Within transition-state theory on optB88-vdW//r²SCAN+rVV10, butanethiol adsorbed on amorphous InGaZnO4 with 6.9 OH per nm² (1.16 nm² cell) (remark: not checked against measurements; one patch of a glass that a learned potential made; the slab has a lower form) is found to have an Arrhenius activation energy of molecular desorption at 250 °C of 0.93 eV, a 150 °C rate constant for desorption as the intact molecule, as log10(k/s⁻¹) of 6.9, a 250 °C rate constant for desorption as the intact molecule, as log10(k/s⁻¹) of 9.1, a 350 °C rate constant for desorption as the intact molecule, as log10(k/s⁻¹) of 10.5 and a 450 °C rate constant for desorption as the intact molecule, as log10(k/s⁻¹) of 11.5.
The reaction Hacac → acac* + H* (by O-H scission, opening one of the surface's Si-O bonds; Hacac = acetylacetone (enol)) on methylated amorphous SiO2 with 2.8 Si-CH3/nm² and 1.4 OH/nm² (model of SiOCH) (1.45 nm² cell, gas at 10 Pa) was studied in transition-state theory on ωB97M-V//r²SCAN+rVV10 (remark: r2SCAN+rVV10 missed its lab check on sticking probabilities; a lower path may exist; one patch of a glass that a learned potential made; the slab may have a lower form; with estimated vibrations), where its log10 of the surface reaction rate constant relative to the adsorbed state, k in s⁻¹, T = 250 °C equals -4.1.